Calculated properties

formula  space group  system  method  lattice constant a [Å]  unit-cell edge length c [Å]  volumetric mass density [g/cm3]  mean nearest-neighbour (NN) spacing [Å]
rhombohedral MoTiCSi  R3m  under an applied pressure of 3 GPa  r2SCAN  3.054  19.08  5.944  2.236
hexagonal WMo2Ru3  P-6m2  -  r2SCAN  2.762  13.31  12.82  2.726